- HfZrTiGeO$_8$ [I$\bar{4}$]: PBEsol+U (remark: doubtful: it includes the strain energy of another functional's geometry) E$_{mix}$ (ref. HfZrGe$_2$O$_8$ and HfZrTi$_2$O$_8$, both I$\bar{4}$) -8.100 meV atom⁻¹